Computed values

Calculations on the (110) surface of Rb2SiF6 (Fm-3m) (9.1 Å film) with optB88-vdW yield an ionization potential of 8.13 eV.
With PBE, we obtain for Ge_As in AsPt (P63/mmc) (doped with 25% germanium) an electronic density of states near the Fermi level (within about 0.4 eV) of 0.464 states/eV per atom.
With r2SCAN, we obtain for the (11-20) facet of NiAs-type chromium monotelluride (P63/mmc) (slab thickness = 4.0 Å) an electron work function of 4.45 eV.
With PBE+D3(BJ), we obtain for a two-dimensional crystal of SSeW (R3m) (4 monolayers) (remark: doubtful) an electron work function of 5.63 eV.
Calculations on the (11-20) facet of Al2AsBi (P3m1) (slab thickness = 4.2 Å) with PBEsol yield an ionization potential of 5.23 eV.
With PBE+D3(BJ), we obtain for a sheet of CdI2-type MgI2 (P-3m1) (1 layer) a calculated direct gap E_g,dir of 4.082 eV.
With r2SCAN+rVV10, we obtain for YTaGa2As2 (F222) an electronic density of states near the Fermi level (within about 0.4 eV) of 0.417 states/eV per atom.
With PBE+D3(BJ), we obtain for W2Mo2S5Se3 (Pm) an a-axis lattice constant of 5.533 Å, a b of 3.200 Å, a cell length c of 12.44 Å, a density of 7.216 g/cm3, a mean distance to the closest neighbouring atom of 2.432 Å and an angle β between the conventional lattice vectors a and c of 90.49 °.
Calculations on BiSbTe4 (C2/m) with PBE yield an electronic density of states near the Fermi level (within about 0.2 eV) of 0.568 states/eV per atom.
With PBE, we obtain for N_O (next to 2 Hf) in HZO (P-4m2) (substitution level 1/16) (remark: doubtful) a largest local magnetic moment (spin contribution) of 0.527 μ_B.
With PBE, we obtain for Cd substituting for Zn (next to 4 S) in Zn2SSe (P-4m2) (1 in 16) a substitution energy of 0.38 eV.
With r2SCAN, we obtain for neutral v_O (site 4 of 5) in lanthanum metaphosphate (C2221) (26-site supercell, all Δμ = 0 relative to the elemental phases) a defect formation energy of 4.67 eV.